1. hexagonal Li₃P (#194), temperature: 600, doping: 20: r²SCAN ratio of best-axis to polycrystalline power factor (p-type) 1.35